First-principles data

[PET-OMat-S (machine-learned potential)] SrCu2SiS4 in I-42m: volume per atom = 20 Å^3/atom
[DFT-r2SCAN] Ge6SiC in P1, neutral Ge vacancy (site 6 of 6), 32-atom cell: electronic density of states near the Fermi level (within about 0.4 eV) = 0.213 states/eV per atom
[mBEEF] trigonal Hf4Ti2CN5 in P3m1, neutral point defect V_C, 48-atom cell, from the pure elements (remark: doubtful: it includes the strain energy of another functional's geometry): E_form = 2.2 eV
[SOGGA] Bi2O2BrI, neutral point defect V_Bi (site 1 of 2) in a sheet, 24-atom cell: calculated largest gap near E_F = 2.139 eV, calculated HOMO-LUMO energy gap ΔE_HL = 0.000 eV
[DFT-r2SCAN] cubic Ti6IrPd in Pm-3, point defect Cu_Ir, 1 in 4: a = 5.017 Å, average nearest-neighbor distance at the 12-coordinate dopant site = 2.817 Å, lattice volume change on a per-atom basis = -0.013 %
[DFT-PBEsol] trigonal PdAs2O6 in P-31m, (11-20)-oriented surface, 4.9 Å film: EA = 5.7 eV
[SevenNet-l3i5 (machine-learned potential)] tetragonal Ag2CuSnSe4 in I-42m, (100)-oriented surface, 14.2 Å film: γ_surf = 0.4 J/m2
[MS1] Zr6GaBi2 in P-62m: volume per atom = 23 Å^3/atom
[EAM (force field)] tetragonal Au3Cu2 in I4/mmm: incompressibility = 195 GPa
[DFT-PBEsol] triclinic NaPSe3 in P-1, (100)-oriented surface, 17.6 Å film: EA = 4.3 eV
[r2SCAN+SOC] triclinic Ag4Al3GaSe8 in P1 (remark: doubtful: it includes the strain energy of another functional's geometry): E_f = -0.7 eV atom⁻¹
[optB88-vdW] tetragonal Mg4IrCu in P4/mmm, neutral point defect Mg_Cu, 24-atom cell: electronic density of states near the Fermi level (within about 0.4 eV) = 0.263 states/eV per atom
[DFT-PBEsol] alpha-UO3 in P-3m1, (10-10)-oriented surface, 16.3 Å film: EA = 5.6 eV
[DFT (LDA)] orthorhombic PuCo2Si2 in Fmmm, point defect Pt_Co, 1 in 12: electronic density of states near the Fermi level (within about 0.4 eV) = 1.747 states/eV per atom, total spin moment per cell = 0.000 μB, largest local magnetic moment (spin contribution) = 4.619 μB
[DFT-HSE06] CuNi3Sn2Sb in Cm (remark: doubtful: it includes the strain energy of another functional's geometry): E_f = -0.2 eV atom⁻¹
[PET-OMat-S (machine-learned potential)] monoclinic Sr6GeN2 in C2/m: polycrystalline shear modulus in the Voigt-Reuss-Hill approximation = 16.33 GPa, Hill-averaged Young's modulus = 41.34 GPa, Voigt-Reuss-Hill Poisson ratio ν_VRH = 0.266, polycrystalline P-wave velocity = 3.764 km s⁻¹, polycrystalline transverse sound velocity = 2.126 km s⁻¹, Debye temperature Θ_D from the average sound velocity = 221.8 K
[DFT-r2SCAN] orthorhombic CuGa2AsSe2 in Cmc2_1, (010)-oriented surface, 10.3 Å film: EA = 3.9 eV
[DFT-PBEsol] orthorhombic LaAl2Si2 in Fmmm: electronic density of states near the Fermi level (within about 0.4 eV) = 0.560 states/eV per atom
[DFT-PBEsol] monoclinic Rh3Pt7 in C2/m: volume per atom = 15 Å^3/atom
[PET-MAD-S 1.6 (machine-learned potential)] tetragonal Ta4W5Mo in P4/mmm (remark: without LO-TO splitting): top zone-centre optical mode = 222 cm^-1
[DFT-HSE06] monoclinic Ti4Mo in P2_1/m, (001)-oriented surface, 8.0 Å film: calculated band gap E_g = 0.0 eV
[DFT-PBEsol] CsNaPtAs2 in Cmcm: incompressibility = 26 GPa
[BEEF-vdW] Ru3PtCu2Al2 in Fmmm: calculated band gap E_g = 0.0 eV
[DFT-r2SCAN] monoclinic Sc6Zn6Sn2Si in C2/m: crystal density = 5.553 g/cm^3, avg. NN distance r_NN = 2.656 Å, a = 7.789 Å, b-axis length = 13.33 Å, lattice parameter c = 5.359 Å, β (conventional cell) = 94.32 degrees